Simulation summary

Formula, Case, Theory, Widest F–Hf–F angle [degrees]
gaseous HfF4(C2H4), name: (ethylene)tetrafluorohafnium, ωB97X-D3(BJ), 117
gaseous HfF4(CO)⁻, "doublet, anion of: carbonyltetrafluorohafnium", ωB97X-D3(BJ), 165